short-circuited TiN(111)/Hf0.5Zr0.5O2(001)/TiN(111) capacitor with a polar Pca2_1 film and Ti-terminated electrodes, 8 cation planes thick, ordered alloy, rock-salt TiN strained to fit the film, abrupt single-domain model, polarization counted from cubic fluorite, with 1/2 F added for each outermost cation at its top interface, at the top electrode by RPBE on r²SCAN+rVV10 geometries (remark: the same calculation in r2SCAN+rVV10 missed its lab check; sensitive to spin; includes any change in the interface's bonding) → electron barrier change ΔΦn upon polarization switching (away from the electrode minus toward it) -0.12 eV
clean (001) surface of silicon with 2×1 periodicity, reaction PH3(g) → PH2* + H* (dissociative adsorption) at neighbouring atoms of two dimers in one row (bare Ge and bare Ge), surface supercell of 2.36 nm² by rev-vdW-DF2//r²SCAN+rVV10 (remark: r2SCAN+rVV10 missed its lab check on barriers; a state with two lone dangling bonds may have a lower, spin-polarized form) → apparent activation energy (TS relative to the separated reactants) -0.25 eV, reverse barrier 0.79 eV
gaseous MoO2(NMe2)2, name: bis(dimethylamido)dioxomolybdenum by G0W0@ωB97X-D3(BJ)//ωB97X-D3(BJ) (remark: not checked against measurements) → negative of the energy of occupied level 13 relative to vacuum, counted from the highest, degenerate levels grouped 14.3 eV, negative of the energy of occupied level 14 relative to vacuum, counted from the highest, degenerate levels grouped 15.7 eV, negative of the energy of occupied level 15 relative to vacuum, counted from the highest, degenerate levels grouped 15.9 eV, negative of the energy of occupied level 16 relative to vacuum, counted from the highest, degenerate levels grouped 16.3 eV, negative of the energy of occupied level 17 relative to vacuum, counted from the highest, degenerate levels grouped 20.4 eV, negative of the energy of occupied level 18 relative to vacuum, counted from the highest, degenerate levels grouped 23.3 eV
(21-31) twin in hcp Ru doped with Mn at the boundary, solute swapped for a Ru atom 0.9 Å from the plane of the boundary, one per 0.93 nm² of boundary area by r2SCAN (remark: this method missed its lab check) → E_seg relative to a substitutional site in bulk Ru (negative if bound) -0.38 eV
MnCl2(10-14) slab, reaction Mn* + 2 Cl* + CF3COOH(g) → Mn vacancy + MnCl(CF3COO)(g) + HCl(g) at a top Mn atom (originally bonded to 5 Cl), cell area 1.58 nm² by r²SCAN+rVV10 (remark: this method missed its lab check on which materials etch) → total reaction energy per atom removed 3.01 eV
LaF3(0001) slab, ligand transfer F* + AlCl(CH3)2 → CH3* + AlFCl(CH3), which hands CH3 to a top La atom (originally bonded to 9 F; already with 1 CH3 in place of as many F), cell area 1.33 nm² by r²SCAN+rVV10 (remark: the ligand ends on another atom) → zero-point vibrational energy correction to the overall reaction energy, separated reactants to separated products -0.01 eV
InP (F-43m, no. 216), ordered substitutional alloy with S occupying 1/8 of the P sites, cell formula In8P7S, SG F-43m, charge 0, tensile axis [111], other σij = 0 by r2SCAN → Cauchy stress at 13.8% tensile strain 9.55 GPa, Cauchy stress at 14.4% tensile strain 9.61 GPa, Cauchy stress at 14.7% tensile strain 9.45 GPa, Cauchy stress at 15% tensile strain 8.77 GPa
rhombohedral GeTe (R3m, no. 160), polar rhombohedral structure, shear on the (10-11) plane along [-12-10], other stress components relaxed by r2SCAN → true shear stress at a shear strain of 5.7% 2.04 GPa
RuSi (Pm-3m), Zn on Si's site by r2SCAN (remark: not checked against measurements; may not be converged with the cell's size) → heat of solution of zinc (references: bulk Zn and bulk Si) 0.06 eV
hydroxylated monoclinic ZrO2(-111) surface (4.5 bridging OH/nm²), C atom (bonded to 2 C and 2 Co) of intact adsorbed dicobalt hexacarbonyl tert-butylacetylene, surface coverage 0.75 nm⁻² by HSE06 ΔSCF on r²SCAN+rVV10 geometries (remark: not checked against measurements; at best metastable, as a reacted form is lower; less sure, as electrons probably drifted into a level that the hole pulls down) → core-level C 1s binding-energy shift (relative to C bonded to 2 C and 2 Co in gaseous CCTBA) -0.65 eV
MgZnO2 (Pmc21), interstitial B, an ordered alloy by HSE06 + a hydrogenic model with r²SCAN's band mass (remark: a lower state may be missing; the host's gap may be too narrow; this method missed its lab check) → (+/0) donor level above the valence band 3.78 eV, (+/0) donor level below the conduction band 0.08 eV
α-quartz SiO2, P–P defect pair (P(Si)–P(Si)), net magnetization 1 μB (q = -1), 0 μB (q = -2), metastable geometry for q = -2 by DD-r²SCAN (remark: one charge is never the lowest (negative U); it has rearranged away from the named sites) → (−/2−) double acceptor level above the valence band 8.31 eV, (−/2−) double acceptor level below the conduction band 2.27 eV
GaF3(01-12) surface at its five-coordinated site, reaction Ga* + F* + Hdmae(g) → Ga(dmae)* + HF(g) (dmae = 2-dimethylaminoethoxide) at a top Ga atom (originally bonded to 5 F), cell area 2.01 nm² by rev-vdW-DF2//r²SCAN+rVV10 (remark: not checked against measurements) → reaction energy of ligand uptake -1.33 eV
TiN(111) terminated by a full NH layer at the next N lattice sites, reaction N-H* + TiF4 → N-TiF3* + HF (first ligand exchange), surface supercell of 0.93 nm² by r²SCAN+rVV10 (remark: this method missed its lab check on barriers; a higher saddle may lie on the way; the saddle covers only a later part of the step; the saddle covers only part of the step) → Eb,rev referenced to the adsorbed products 0.06 eV
amorphous Ta50C25N25 with one added Hf atom, relaxed from the largest voids, site-averaged by PBEsol on r²SCAN geometries (remark: not checked against measurements; a learned potential made the glass) → solution energy referenced to bulk Hf -1.42 eV
orthorhombic MoN (Pnma, no. 62), Fe diffusion via vacancies, substituting for Mo, with an Mo vacancy partner, cell setting b < c < a, rich conditions bounded by the elemental phases or by spontaneous vacancy formation, other compounds neglected by PBEsol on r²SCAN geometries (remark: the same calculation in r2SCAN missed its lab check; the perfect host can distort, which makes this less sure; diffusion in real samples may be far faster) → diffusion activation energy at the equilibrium vacancy concentration under Mo-rich conditions 3.51 eV, diffusion activation energy at the equilibrium vacancy concentration under N-rich conditions 2.44 eV